First-principles data

* (11$\bar{2}$0) Mo$_3$CrN$_4$ surface (P$\bar{6}$m2, no. 187), 4.2-Å-thick slab: DFT (PBE) (remark: doubtful) mean distance to the closest neighbouring atom 2.020 Å, film thickness measured between the outermost atomic centers 2.760 Å, closest atom–atom distance 1.900 Å
* SrAg2 (Imma), (110) surface, 6.0 Å film: DFT (PBEsol) mean distance to the closest neighbouring atom 2.887 Å, film thickness measured between the outermost atomic centers 5.244 Å, closest atom–atom distance 2.740 Å
* Sr2Si (Pnma), (010) surface, 10.2 Å film: DFT (PBEsol) mean distance to the closest neighbouring atom 3.079 Å, film thickness measured between the outermost atomic centers 8.400 Å, closest atom–atom distance 3.016 Å
* (100) La$_2$Sb surface (I4/mmm, no. 139), 6.9-Å-thick slab: DFT (PBEsol) mean distance to the closest neighbouring atom 3.256 Å, film thickness measured between the outermost atomic centers 5.776 Å, closest atom–atom distance 3.221 Å
* (100) ThBiSe surface (P4/nmm, no. 129), 10.8-Å-thick slab: r2SCAN meta-GGA mean distance to the closest neighbouring atom 3.043 Å, film thickness measured between the outermost atomic centers 9.811 Å, closest atom–atom distance 2.881 Å
* (100) rutile VO$_2$ surface (P4$_2$/mnm, no. 136), 9.1-Å-thick slab: DFT (PBEsol) (remark: doubtful) mean distance to the closest neighbouring atom 1.827 Å, film thickness measured between the outermost atomic centers 8.784 Å, closest atom–atom distance 1.741 Å
* Cr, (001) thin film, t ≈ 10 Å, outermost Cr atoms replaced with Ni: DFT (PBEsol) mean distance to the closest neighbouring atom 2.406 Å, height difference Δz between the highest and lowest atoms 8.203 Å, substituent–host NN distance in the slab 2.399 Å
* Th$_2$Ag, (101) thin film, t ≈ 9 Å, outermost Ag atoms replaced with Hg: DFT (PBEsol) mean distance to the closest neighbouring atom 3.068 Å, height difference Δz between the highest and lowest atoms 7.421 Å, substituent–host NN distance in the slab 3.150 Å
* Pt2Se3S, sheet: DFT (PBEsol) mean distance to the closest neighbouring atom 2.443 Å, height difference Δz between the highest and lowest atoms 2.675 Å, lattice constant a 3.654 Å, b-axis lattice constant 6.331 Å, average distance between S and its 3 nearest neighbours 2.399 Å, average distance between Se and its 3 nearest neighbours 2.493 Å
* (110) ordered Hf$_{0.5}$Ti$_{0.5}$NiSn surface (Pmn2$_1$, no. 31), 11.5-Å-thick slab: DFT (PBE) mean distance to the closest neighbouring atom 2.542 Å, film thickness measured between the outermost atomic centers 10.77 Å, closest atom–atom distance 2.421 Å
* (11$\bar{2}$0) InAl$_2$P$_3$ surface (P3m1, no. 156), 4.0-Å-thick slab: r2SCAN meta-GGA mean distance to the closest neighbouring atom 2.321 Å, film thickness measured between the outermost atomic centers 2.670 Å, closest atom–atom distance 2.280 Å
* (100) orthorhombic PtSi surface (Pnma, no. 62), 5.6-Å-thick slab: DFT (PBEsol) mean distance to the closest neighbouring atom 2.366 Å, film thickness measured between the outermost atomic centers 4.512 Å, closest atom–atom distance 2.351 Å
* HfTaSn$_2$S$_8$ (P2/m, no. 10), freestanding sheet, 1-layer slab: PBE+D3(BJ) mean distance to the closest neighbouring atom 2.515 Å, height difference Δz between the highest and lowest atoms 3.048 Å, lattice constant a 3.565 Å, b-axis lattice constant 12.85 Å
* (10$\bar{1}$0) Ga$_3$ScAl$_2$N$_6$ surface (P31m, no. 157), 14.5-Å-thick slab: DFT (PBEsol) mean distance to the closest neighbouring atom 1.895 Å, film thickness measured between the outermost atomic centers 13.12 Å, closest atom–atom distance 1.791 Å
* (110) InN surface (F$\bar{4}$3m, no. 216), 3.5-Å-thick slab: r2SCAN meta-GGA mean distance to the closest neighbouring atom 2.051 Å, film thickness measured between the outermost atomic centers 1.794 Å, closest atom–atom distance 2.051 Å
* (010) Ta$_2$WMo$_2$ surface (Fmmm, no. 69), 6.8-Å-thick slab: DFT (PBEsol) mean distance to the closest neighbouring atom 2.700 Å, film thickness measured between the outermost atomic centers 4.623 Å, closest atom–atom distance 2.664 Å
* (110) sphalerite-type CdTe surface, 11.7-Å-thick slab: DFT (PBE) mean distance to the closest neighbouring atom 2.824 Å, film thickness measured between the outermost atomic centers 9.758 Å, closest atom–atom distance 2.801 Å
* ZrSnS$_2$Se$_2$ (Pm, no. 6), freestanding sheet, 1-layer slab: PBE+D3(BJ) mean distance to the closest neighbouring atom 2.584 Å, height difference Δz between the highest and lowest atoms 3.140 Å, lattice constant a 3.674 Å, b-axis lattice constant 6.591 Å
* (100) Y$_2$AlSi$_2$ surface (Immm, no. 71), 8.1-Å-thick slab: DFT (PBEsol) mean distance to the closest neighbouring atom 2.652 Å, film thickness measured between the outermost atomic centers 6.235 Å, closest atom–atom distance 2.401 Å
* BiSbTe3 (C2/m), sheet, 1 layer: PBE+D3(BJ) mean distance to the closest neighbouring atom 3.025 Å, height difference Δz between the highest and lowest atoms 7.507 Å, lattice constant a 4.291 Å, b-axis lattice constant 7.445 Å
* TiMo2 (Fmmm), (001) surface, 6.6 Å film: DFT (PBEsol) mean distance to the closest neighbouring atom 2.649 Å, film thickness measured between the outermost atomic centers 4.284 Å, closest atom–atom distance 2.649 Å
* WSeTe (P6$_3$mc, no. 186), freestanding sheet, 2-layer stack: rVV10 mean distance to the closest neighbouring atom 2.645 Å, height difference Δz between the highest and lowest atoms 10.40 Å, average interlayer spacing 6.870 Å
* La3Sc (Imm2), (100) surface, 5.4 Å film: DFT (PBEsol) mean distance to the closest neighbouring atom 3.305 Å, film thickness measured between the outermost atomic centers 3.681 Å, closest atom–atom distance 3.120 Å
* graphite (C) (P6$_3$/mmc, no. 194), freestanding sheet, 4-layer stack: rev-vdW-DF2 mean distance to the closest neighbouring atom 1.423 Å, height difference Δz between the highest and lowest atoms 9.975 Å, average interlayer spacing 3.325 Å
* (001) FeB-type YNi surface, 11.0-Å-thick slab: DFT (PBE) mean distance to the closest neighbouring atom 2.630 Å, film thickness measured between the outermost atomic centers 9.649 Å, closest atom–atom distance 2.463 Å
* (100) LaCu$_2$Si$_2$ surface (I4/mmm, no. 139), 8.2-Å-thick slab: DFT (PBEsol) mean distance to the closest neighbouring atom 2.500 Å, film thickness measured between the outermost atomic centers 6.322 Å, closest atom–atom distance 2.329 Å
* (11$\bar{2}$0) Al$_2$CO surface (P$\bar{6}$m2, no. 187), 10.4-Å-thick slab: DFT (PBE) mean distance to the closest neighbouring atom 1.950 Å, film thickness measured between the outermost atomic centers 8.979 Å, closest atom–atom distance 1.889 Å
* (110) TiHfCN surface (P4/mmm, no. 123), 4.5-Å-thick slab: DFT (PBEsol) mean distance to the closest neighbouring atom 2.120 Å, film thickness measured between the outermost atomic centers 2.230 Å, closest atom–atom distance 2.052 Å
* InGa2Al3As6 (Cm), (010) surface, 6.1 Å film: DFT (PBEsol) mean distance to the closest neighbouring atom 2.468 Å, film thickness measured between the outermost atomic centers 4.798 Å, closest atom–atom distance 2.444 Å
* CdSe (P63/mmc), (11-20) surface, 10.2 Å film: DFT (PBE) mean distance to the closest neighbouring atom 2.710 Å, film thickness measured between the outermost atomic centers 10.40 Å, closest atom–atom distance 2.499 Å
* PtGe2 (Pnnm), (001) surface, 7.3 Å film: DFT (PBEsol) mean distance to the closest neighbouring atom 2.454 Å, film thickness measured between the outermost atomic centers 5.614 Å, closest atom–atom distance 2.422 Å
* ZrB12 (Fm-3m), (001) surface, 11.1 Å film: DFT (PBEsol) mean distance to the closest neighbouring atom 1.745 Å, film thickness measured between the outermost atomic centers 9.721 Å, closest atom–atom distance 1.639 Å